Calculated properties

amorphous InGaZnO4 with a low mass density of 5.24 g cm⁻³, In atom (bonded to 5 O; 3.90 Å from the defect) at an O vacancy (charge 0; the missing O was bonded to 1 Ga and 2 Zn; nearest metals Zn at 1.4 Å, Zn at 1.6 Å, Ga at 1.6 Å, Zn at 3.5 Å and Ga at 3.6 Å) | LAK on r2SCAN geometries (remark: such values missed their lab check, which had only other elements; a learned potential made the glass) | quadrupole coupling constant C_Q of ¹¹⁵In -195 MHz